First-principles data

We ran RPBE//rev-vdW-DF2 on PF adsorbed on Rh(111) (remark: the same calculation in rev-vdW-DF2 missed its lab check) and found that its formation energy referenced to gas-phase HF, PH3 and H2 is -2.00 eV. When CH3C(CH2)N(ads) → CH2C(CH2)N(ads) + H(ads) on NiSi(111) with mixed Ni/Si termination is calculated with rev-vdW-DF2 (remark: this method missed its lab check), the E_a from the adsorbed reactant is 1.09 eV.